[GGA-PBEsol] O1 Pb2 Sc4 (I4/mmm, no. 139) (remark: the magnetic order is undecided): largest local moment = 0.07 μB, saturation magnetic polarisation Js = 0.04 T, abs((N_↑ − N_↓)/(N_↑ + N_↓)) at EF = 2 %, energy by which FM order is favored over the best competing order = 0.0 meV per magnetic atom
[r²SCAN] Al1 Au1 Zn1 (F-43m, no. 216): ΔHf = -0.31 eV/atom
[r²SCAN with HSE06 band edges] film of Ir3Y on a-HfO2 (remark: a learned potential made the glass; doubtful): p-SBH = 3.88 eV
[r²SCAN+rVV10] LiCl(001)–Cu(001) interface: interfacial separation = 2.79 angstrom
[r²SCAN+rVV10 with HSE06 band edges] Fm-3m NbN(100) on R-3m BaNiF6(11-20) (remark: this method failed a lab check: a barrier's change between two metals on one substrate): n-SBH = 0.494 eV, p-SBH = 3.49 eV
[r²SCAN with HSE06 band edges] ZrGe2/AlGaAs2(001) Schottky junction (remark: this method failed a lab check: a barrier's change between two contacts on one III–V crystal; this method failed a lab check: a barrier's change between two nitrides or other such compounds on Si or Ge): n-SBH = 1.01 eV, p-SBH = 0.731 eV
[r²SCAN+rVV10] Fm-3m Pt(111) on P42/mnm CoF2(101) (remark: this method failed a lab check: work of separation): work of separation = 0.876 J/m^2
[r²SCAN+rVV10 with HSE06 band edges] fcc Pt(110) contact on orthorhombic Sr2PdO3(001) (remark: this method failed a lab check: a barrier's change between two metals on one substrate): n-SBH = 0.502 eV, p-SBH = 1.53 eV